Calculations on a neutral Zr vacancy in a sheet of Zr2TaS6 (27-atom cell, from the pure elements) with DFT (PBEsol) yield a formation energy of 6.52 eV.